Fe₄Co₄Si₃ (space group I-4m2)
functional: r2SCAN
density ρ: 7.19 g/cm^3
formation energy with respect to competing phases: 91 meV atom⁻¹
atomisation energy per atom: 4.98 eV/atom
electronic DOS g(E_F): 0.22 per eV per atom

CaFe₈In₄V₂O₂₄ (space group C2)
functional: r2SCAN+U
calculated E_g: 2.04 eV

ε1-Cu3Ge (space group Pmmn)
functional: r2SCAN
K_0: 144 GPa

γ-Ge3N4 (space group Fd-3m), (311) surface
functional: r2SCAN
remark: may be polar
surface energy γ: 2.21 J/m²

CaNiN (space group P4₂/mmc)
functional: PBEsol
rigidity modulus: 60 GPa
elastic modulus (E): 154 GPa

Pd₃AgSe (space group Pa-3), (110) facet
functional: r2SCAN
surface energy γ: 1.03 J/m²

Ba3Mn3Hg2As3 (space group P4/nmm)
functional: r2SCAN
K_0: 40 GPa

TaGa₇ (space group P4/mmm), NSP calculation
functional: r2SCAN
average volume per atom: 18.6 A^3/atom

CoFe₂GeTe₂ (space group R3m)
functional: r2SCAN
rigidity modulus: 13 GPa
elastic modulus (E): 35 GPa

Mg₃HfO₅ (space group Cmcm)
functional: r2SCAN
density ρ: 6.17 g/cm^3
formation energy with respect to competing phases: 75 meV atom⁻¹
atomisation energy per atom: 6.03 eV/atom

Ba₂Al₂Te₅ (space group C2/c)
functional: r2SCAN
average volume per atom: 38.0 A^3/atom

Hg₃Cd₄Te₆I₂ (space group Cm), (100) facet
functional: r2SCAN
surface energy γ: 0.16 J/m²